Calculated properties

r2SCAN+U predicts that Rb2Fe2TiMo6O24 (P-1) has a bulk elastic modulus of 29 GPa.
r2SCAN predicts that NbIrGe (Pnma) has a bulk elastic modulus of 242 GPa.